Computed values

Crystal	Space group	Case	Method	Remark	Result
Gd-substituted Ga0.75Sc0.25N in the zinc blende structure, with a Gd cation site fraction of 16.7%	-	stress-free, one quasi-random Ga28Sc12Gd8N48 cell	LDA	not checked against measurements	energy difference from the wurtzite phase, E − E_wurtzite 67.0 meV per formula unit
corundum (Al2O3)	-	C–O defect pair (C_{Al}–O_{i}), charge -3, atom: C with 2 O at 1.25 to 1.28 Å and 1 Al at 1.86 Å, part of the defect	r2SCAN ΔSCF	such values missed their lab check	initial-state contribution to the C 1s core-level shift relative to substitutional C on the Al site in charge state +1 -6.42 eV
a-Si3N4 with 4.3 NH2/nm² and 4.3 NH/nm²	-	trichloro(cyclopentadienyl)hafnium adsorbed on a full inhibitor layer of acetylacetone (enol) (bound by Hacac + NH2* → C5H7O2* + NH3; 3.4 per nm²), 1.16 nm² cell	transition-state theory on HSE06-D3(BJ)//r2SCAN+rVV10	not checked against measurements; one patch of a glass that a learned potential made; the slab has a lower form; with estimated vibrations	activation energy for molecular desorption from the Arrhenius equation at 250 °C 1.14 eV; log10 of the rate constant for non-dissociative desorption in s⁻¹ at 150 °C 7.1; log10 of the rate constant for non-dissociative desorption in s⁻¹ at 250 °C 9.7; log10 of the rate constant for non-dissociative desorption in s⁻¹ at 350 °C 11.5
GaMe3 adsorbed on hydroxylated monoclinic HfO2(-111), with 2.3 terminal OH, 2.3 bridging OH and 2.3 H2O per nm²	-	coverage 0.76 per nm², intact	r2SCAN+rVV10	not checked against measurements; a bond of the surface opens	electronic adsorption energy ΔE_ads, exothermic negative -1.10 eV
bare (110) face of molybdenum	-	pentanenitrile adsorbed, 1.12 nm² cell	transition-state theory on rev-vdW-DF2//r2SCAN+rVV10	this method missed its lab check on desorption	activation energy for molecular desorption from the Arrhenius equation at 250 °C 3.42 eV; log10 of the rate constant for non-dissociative desorption in s⁻¹ at 150 °C -22.0; log10 of the rate constant for non-dissociative desorption in s⁻¹ at 250 °C -14.2; log10 of the rate constant for non-dissociative desorption in s⁻¹ at 350 °C -8.9; log10 of the rate constant for non-dissociative desorption in s⁻¹ at 450 °C -5.1
non-crystalline InGaZnO4	-	Ga atom (bonded to 5 O; 3.55 Å from the defect) at interstitial H (charge -1; as H on metal; nearest metals In at 1.8 Å, In at 1.8 Å, Ga at 2.7 Å, Ga at 3.1 Å and In at 3.2 Å)	r2SCAN	not checked against measurements; a learned potential made the glass; usually not the lowest form at this charge; without the cell's charged background, about 0.2 eV higher per unit of positive charge; with the core hole its sign may differ	Ga 1s BE shift (initial state only) vs. mean Ga BE of the defect-free film 0.35 eV; initial-state Ga 1s core-level binding energy shift relative to the same atom in the defect-free structure 0.02 eV
diamond cubic Si	Fd-3m	Ir on Si's site, neutral, 1 unpaired electron, 1e20 defects/cm³	r2SCAN + T-matrix and Boltzmann transport	this method missed its lab check; leaves out scattering by the defect's spin or reorientation; rough, as its electronic state depends on the k-points	lattice thermal conductivity κL at 300 K for a boundary mean free path of 20 nm 12.2 W/m·K; lattice thermal conductivity κL at 300 K for a boundary mean free path of 100 nm 21.1 W/m·K; lattice thermal conductivity κL at 300 K for a boundary mean free path of 1000 nm 28.2 W/m·K
SiO2 on (001)-oriented Si0.75Ge0.25 strained to match the silicon lattice	-	O atom (bonded to 2 Si at 1.57 to 1.74 Å with an angle of 152°; 3.2 Å from the defect's centre; 2.2 Å into the amorphous SiO2 from the interface) at interstitial H (charge -1; 4.3 Å into the amorphous SiO2 from the interface) in a stack	r2SCAN ΔSCF on HSE06 geometries	atoms' shifts narrowly missed their lab check; one small model of the interface; the alloy is an ordered stand-in	ΔEB(O 1s) relative to the same atom in the defect-free system -2.20 eV
non-crystalline Ga-Zn oxide of metal composition Ga:Zn = 5:1	-	Ga atom (neighbours O at 1.86, 1.87, 1.88 and 1.89 Å; nearest metal Ga at 3.00 Å; 2.06 Å from the defect) at an O vacancy (charge +1; the missing O was bonded to 3 Ga; nearest metals Ga at 1.7 Å, Ga at 1.9 Å, Ga at 2.1 Å, Ga at 2.8 Å and Zn at 3.1 Å)	HSE06 on r2SCAN geometries	not checked against measurements; a learned potential made the glass; this method's Ga and In couplings were 30 to 70% too small in two measured radicals; the isotropic part lacks core polarization; this form is never the stable one in HSE06	isotropic average Tr(A)/3 of the ⁶⁹Ga hyperfine tensor 48.2 MHz; smallest-magnitude principal value of the ⁶⁹Ga hyperfine tensor 43.8 MHz; intermediate-magnitude ⁶⁹Ga A-tensor principal component 44.3 MHz; largest-magnitude principal component of the gallium-69 hyperfine interaction 56.6 MHz
3C-SiC	-	Ba dopant on a Si site	r2SCAN with HSE06 band edges	such peaks were too low in GaN	emission peak energy for radiative electron capture in charge state +2 0.84 eV
an extra In atom in porous organosilicate glass (SiCOH) with two methyl groups to three Si	-	mean over cells' lowest sites	DD-PBE0 on r2SCAN geometries	not checked against measurements; the glass is a bond-switching model	E(+2/+1) - E_VBM 2.16 eV; E(+1/0) - E_VBM 6.97 eV
gaseous FeCp(OH)	-	name: (cyclopentadienyl)(hydroxo)iron	ωB97X-D3(BJ)	-	Hirshfeld partial charge on iron 0.40 e; net Hirshfeld charge on the C₅H₅ ligand -0.11 e; q_Hirshfeld(OH) -0.29 e; Fe Hirshfeld spin population 3.57; Hirshfeld spin population on the Cp ligand 0.25; integrated spin density on the OH ligand (Hirshfeld partitioning) 0.18
nitrogen adatom layer on the silicon-terminated (112) surface of the tetragonal polymorph of WSi2	-	1.24 nm² cell	rev-vdW-DF2	the surface itself rearranges	work function at an adsorbate density of 4.8 nm⁻² 4.98 eV; adsorbate Bader charge, averaged over the adlayer, at 4.8 adsorbates/nm² -2.04 e; work function at an adsorbate density of 7.2 nm⁻² 4.98 eV; adsorbate Bader charge, averaged over the adlayer, at 7.2 adsorbates/nm² -2.05 e; work function at an adsorbate density of 9.6 nm⁻² 4.88 eV; adsorbate Bader charge, averaged over the adlayer, at 9.6 adsorbates/nm² -2.08 e
gas-phase reaction MoO(NH2)4 → MoO(NH2)3 + NH2	-	-	PBE0-D3(BJ)	not checked against measurements	reaction enthalpy for bond cleavage at 298 K 201.7 kJ/mol; entropy of reaction, ΔS_rxn (T = 298 K, P = 1 bar) 186 J/(mol K)
amorphous phase of In-Ga-Zn-O with 1:3:6 cation stoichiometry	-	O atom (bonded to 1 In, 2 Ga and 1 Zn; 2.99 Å from the defect) at an O vacancy holding one H (charge +1; as H on metal; the missing O was bonded to 1 Ga and 2 Zn; nearest metals Ga at 1.8 Å, Zn at 1.9 Å, Zn at 2.3 Å, Zn at 2.6 Å and Ga at 3.3 Å)	HSE06 on r2SCAN geometries	such values missed their lab check; a learned potential made the glass	C_Q(¹⁷O) 3.87 MHz
amorphous In-Ga oxide (In:Ga = 1:5)	-	O atom (bonded to 3 Ga at 1.85 to 1.91 Å), defect-free, quenched sample 1	HSE06 on r2SCAN geometries	such values missed their lab check; a learned potential made the glass	C_Q(¹⁷O) 5.74 MHz
2H-WS2 (P63/mmc) with Ta on 12.5% of the W sites (2.3×10²¹ cm⁻³)	-	bulk layered crystal, periodic array of neutral dopants, at the undoped r2SCAN+rVV10 lattice, no spin-orbit coupling	TASK on r2SCAN+rVV10 geometries	the same calculation in HSE06 missed its lab check	optical effective mass of the undoped host at the same hole concentration in the rigid-band approximation 0.829 m0; bare plasma energy for the same number of holes in the rigid bands of the undoped host 1.96 eV
H-terminated Si0.5Ge0.5(100)-(2×1) with one H per dimer atom	-	etch step (*Si)Si(OH)3 + H2O(g) → *SiH + Si(OH)4(g) (H2O breaking the last Si-Si back bond; once the site has reacted with 2 H2O), at the Si that starts bonded to O at 1.63, O at 1.64, O at 1.65 and Si at 2.36 Å, whose 2.36 Å bond breaks, 1.22 nm² cell	r2SCAN+rVV10	one random arrangement of the alloy	out-of-plane dipole change per cell at the transition state (relative to the surface before reaction, positive outwards) 0.39 e Å; partial atomic charge (Hirshfeld) of the reacting O in the transition structure -0.13 e; partial atomic charge (Hirshfeld) of the reacting H in the transition structure 0.12 e
NiAl	Pm-3m	Ar interstitial, most stable site, Ar next to 4 Ni and 2 Al	r2SCAN	-	ħω_min of the three Ar normal modes (frozen host) 35 meV; second-lowest of the three local vibrational mode energies of Ar (host atoms fixed) 36 meV; highest vibrational mode energy ħω of Ar (host atoms fixed) 38 meV
wurtzite GaN doped with 8.33% Sc on the cation sites	-	(0001) film at -1% biaxial strain, one quasi-random Ga44Sc4N48 cell, uniform polarization reversal through the layered hexagonal structure	PBEsol	the same calculation in r2SCAN+rVV10 missed its lab check; real films switch at far lower fields	forward intrinsic coercive field (maximum-slope estimate from the switching path) 42.1 MV/cm; Ec,int from the path's maximum slope, backward direction 42.3 MV/cm
zinc blende ZnSe	-	Ni interstitial	HSE06	a lower state may be missing; less sure for a partly filled d or f shell; a charge may not be stable; the host's gap may be too narrow; this method missed its lab check	E(+2/+1) - E_VBM 0.26 eV; E_CBM - E(+2/+1) 2.16 eV
amorphous phase of In-Ga-Zn-O with 1:3:2 cation stoichiometry	-	O atom (bonded to 2 In and 2 Ga; 3.89 Å from the defect) at an O vacancy (charge 0; the missing O was bonded to 2 In, 1 Ga and 1 Zn; nearest metals In at 1.8 Å, In at 1.9 Å, Ga at 2.2 Å, Zn at 2.5 Å and Ga at 3.6 Å)	r2SCAN	such values missed their lab check; a learned potential made the glass	C_Q(¹⁷O) 1.95 MHz; asymmetry parameter η of the electric field gradient tensor 0.86
gaseous GeMe3(NMe2)	-	name: (dimethylamino)trimethylgermane	ωB97M-V without VV10//ωB97X-D3(BJ)	-	molecular dipole moment 0.66 D
cubic GaAs	-	Au dopant on a Ga site, charge -2, no free-carrier scattering, 1e20 defects/cm³	HSE06 (partly with r2SCAN force constants) + T-matrix and Boltzmann transport	the same calculation in r2SCAN missed its lab check on dopants that give free carriers; the defect's scattering is probably a little low; from a small supercell, whose images affect the defect strongly	lattice thermal conductivity κL at 300 K for a boundary mean free path of 20 nm 5.55 W/m·K; lattice thermal conductivity κL at 300 K for a boundary mean free path of 100 nm 10.5 W/m·K; lattice thermal conductivity κL at 300 K for a boundary mean free path of 1000 nm 16.4 W/m·K